Calculated properties

- Pt3Cd2 in P-3m1: PET-MAD-S 1.6 (machine-learned potential) bulk elastic modulus 156 GPa
- GaN in P42/mnm: PBEsol bulk elastic modulus 176 GPa [experiment: GaN (hexagonal, P63mc): bulk modulus 193 GPa (isotropic Voigt average from measured single-crystal stiffnesses)]
- ZrPtPdAu in #47: MACE-MPA-0 (machine-learned potential) (remark: doubtful: the cell is unstable against strain in DFT) bulk elastic modulus 187 GPa
- KSnClI2 in P21/m: r²SCAN+rVV10 bulk elastic modulus 17 GPa
- Hf2CS in #166: SevenNet-l3i5 (machine-learned potential) bulk elastic modulus 164 GPa
- Au3NbSe2Te2 in #35: r2SCAN bulk elastic modulus 33 GPa
- Ta2Pd3Ru3Si4 in #139: HSE06 bulk elastic modulus 237 GPa
- Pd3Cu2Ge in #65: r2SCAN bulk elastic modulus 170 GPa
- Fr2S3 in Cmc21: PBEsol bulk elastic modulus 12 GPa
- InAl2As2Sb in #6: MACE-MPA-0 (machine-learned potential) bulk elastic modulus 57 GPa
- HfPd2Zn in #194: PET-MAD-S 1.6 (machine-learned potential) bulk elastic modulus 151 GPa
- BaRuCoAs2 in #119: HSE06 bulk elastic modulus 87 GPa
- Hf4S7Te in Pm: rVV10 bulk elastic modulus 36 GPa
- SrCu2GeS3Se in P1: PET-OMat-S+D3(BJ) (machine-learned potential) bulk elastic modulus 45 GPa
- Ta3Mo5 in #229: PBEsol bulk elastic modulus 257 GPa
- Al4SeS3Cl4 in #1: rVV10 bulk elastic modulus 19 GPa